indium monosulfide, nanosheet
functional: GGA-PBEsol
remark: without LO-TO splitting
highest optical phonon frequency at Γ: 291 cm-1